Calculated properties

Ir<sub>2</sub>Nb<sub>2</sub>Ca (I4/mmm, no. 139) was studied in hybrid DFT (HSE06), where its calculated energy band gap equals 0.00 eV.
A neutral palladium vacancy (5-fold site) in AuPd<sub>3</sub>La<sub>2</sub>As<sub>4</sub> (P-4m2, no. 115) (30-atom host supercell, chemical potentials taken from the elemental phases) was studied in hybrid DFT (HSE06) (remark: doubtful: it includes the strain energy of another functional's geometry), where its E<sub>form</sub> equals 1.68 eV.
triclinic CaGe<sub>2</sub>O<sub>5</sub> was studied in DD-r2SCANH, where its calculated largest eigenvalue gap in the neighborhood of the Fermi level equals 6.118 eV and its calculated HOMO-LUMO gap equals 6.118 eV.
a PdSrSb(100) slab (I4<sub>1</sub>md, no. 109) (6.7 Å thick) was studied in DFT (r2SCAN) (remark: doubtful), where its DOS near E<sub>F</sub> (about ±0.2 eV) equals 0.695 states/eV per atom.